Computed values

We ran RPBE//rev-vdW-DF2 on the reaction HN(CH3)2* → N(CH3)2* + H* on Al/Rh-terminated RhAl(110) (remark: not checked against measurements) and found that its reaction energy E_rxn, non-interacting separate adsorbates is 0.37 eV.
When the surface reaction COH_ads → CO_ads + H_ads on single-crystal Mo(111) is calculated with optB88-vdW//rev-vdW-DF2 (remark: not checked against measurements), the reaction energy E_rxn, non-interacting separate adsorbates is -0.97 eV.
We ran RPBE//rev-vdW-DF2 on HCN(a) → CH(a) + N(a) on the Al-terminated (001) face of θ-CuAl₂ (remark: not checked against measurements; the surface itself rearranges) and found that its reaction energy E_rxn, non-interacting separate adsorbates is -1.46 eV.
When the reaction Al(hfac)(CH3)2* → Al(hfac)(CH3)* + CH3* on Ru(0001) (hfac: hexafluoroacetylacetonate) is calculated with optB88-vdW//rev-vdW-DF2 (remark: this method puts whole depositions too far uphill), the reaction energy E_rxn, non-interacting separate adsorbates is -0.72 eV.
We ran r2SCAN+rVV10//rev-vdW-DF2 on Al(C₂H₅)₃Br* + ScBr₂* → Al(C₂H₅)₂Br* + Sc(C₂H₅)Br₂* on Al₃Sc(111) (Al/Sc termination) (remark: this method puts whole depositions too far uphill) and found that its reaction energy E_rxn, non-interacting separate adsorbates is -0.81 eV.
We ran optB88-vdW//rev-vdW-DF2 on the reaction CH3C* → CH2C* + H* on Al-terminated RuAl(100) (remark: not checked against measurements) and found that its reaction energy E_rxn, non-interacting separate adsorbates is 0.13 eV.
We ran optB88-vdW//r2SCAN+rVV10 on the reaction N-H* + Hf(MeCp)2Me2 → N-Hf(MeCp)Me2* + MeCpH (Hf(MeCp)2Me2 = dimethylbis(methylcyclopentadienyl)hafnium) on amorphous Si₃N₄ with surface densities of 4.3 NH₂ and 4.3 NH per nm² (2.33 nm² cell) (remark: not checked against measurements; its edge-sharing tetrahedra may be unusually reactive; one patch of a glass that a learned potential made; the slab has a lower form) and found that its reaction energy before product desorption, relative to the separated reactants is -0.53 eV, its reaction energy from the separated reactants to the separated products is 0.14 eV and its reaction energy for desorption of the gaseous product is 0.67 eV.
We ran r2SCAN+rVV10//rev-vdW-DF2 on the reaction CH3I* → CH3* + I* on Si-terminated C49-TiSi2(021) (axes a < c < b) (remark: not checked against measurements) and found that its reaction energy E_rxn, non-interacting separate adsorbates is -2.32 eV.
When the reaction C3H9OSi* + H2 → C3H10OSi + H* at a full inhibitor layer of (dimethylamino)trimethylsilane (bound by SiMe3(NMe2) + H* → SiC3H9* + C2H7N; 2.8 per nm²) on Cu₂O(100) with 5.6 bridging OH/nm² (model of native copper oxide) (1.43 nm² cell) is calculated with optB88-vdW//r2SCAN+rVV10 (remark: r2SCAN+rVV10 missed its lab check on layers' densities and losses), the reaction energy from the separated reactants to the separated products is 0.68 eV.
When CF<sub>3</sub>C(O)CC(O)CF<sub>2</sub>O* → CF<sub>2</sub>C(O)CC(CF<sub>3</sub>)O* + O* on Cu(111) is calculated with optB88-vdW//rev-vdW-DF2 (remark: not checked against measurements), the reaction energy E_rxn, non-interacting separate adsorbates is 1.20 eV.
When the reaction Ge2H6(g) → GeH3* + GeH3* (dissociative adsorption; the two halves go to facing atoms of two dimer rows) at whichever two nearby dimer atoms give the lowest path (bare Si and bare Si) on biaxially strained (−3.0%) clean Si(001)-(2×1) (2.22 nm² cell) is calculated with r2SCAN+rVV10 (remark: not checked against measurements; a state with two lone dangling bonds may have a lower, spin-polarized form), the reaction energy from separated reactants to product is -2.05 eV.
We ran r2SCAN+rVV10//rev-vdW-DF2 on CHCHCHC* → CHCHC* + CH* on the Si-terminated ZrSi₂(021) surface (c < a < b) (remark: not checked against measurements) and found that its reaction energy E_rxn, non-interacting separate adsorbates is -0.81 eV.
We ran RPBE//rev-vdW-DF2 on *CHNH → *CH + *NH on the Si-terminated (111) facet of NiSi₂ (remark: not checked against measurements) and found that its reaction energy E_rxn, non-interacting separate adsorbates is 0.56 eV.
When the reaction Ta(NH2)Br5* → Ta(NH)Br5* + H* on N-terminated ε-TaN(10-11) is calculated with rev-vdW-DF2 (remark: this method puts whole depositions too far uphill), the reaction energy E_rxn, non-interacting separate adsorbates is -1.68 eV.
When the reaction [C2H5S]* + HfCp(NMe2)3 → NMe2* + [C2H5S]Hf(C5H5)(NMe2)2 (HfCp(NMe2)3 = (cyclopentadienyl)tris(dimethylamido)hafnium) at a full inhibitor layer of ethanethiol (bound by EtSH + OH* → C2H5S* + H2O; 3.3 per nm²) on a-HfO₂ with an OH site density of 6.7 sites/nm² (1.19 nm² cell) is calculated with ωB97M-V//r2SCAN+rVV10 (remark: not checked against measurements; one patch of a glass that a learned potential made), the reaction energy before product desorption, relative to the separated reactants is -0.75 eV.
When the reaction Ti(N(CH3)2)* → Ti* + N(CH3)2* on Al-terminated γ-TiAl(110) is calculated with optB88-vdW//rev-vdW-DF2 (remark: this method puts whole depositions too far uphill), the reaction energy E_rxn, non-interacting separate adsorbates is 0.56 eV.